First-principles data

- an extra Cu atom in amorphous Si3N4, charge +2, mean over cells' lowest sites: DFT (r2SCAN) (remark: this method missed its lab check; a learned potential made the glass; the guest binds to a flaw of the glass in some cells) d_NN of Cu 1.90 Å